Q: What does MACE-MPA-0 (machine-learned potential) give for BaCd2O3 in P-3m1, trigonal?
A: The mean atomic volume is 16 A^3/atom.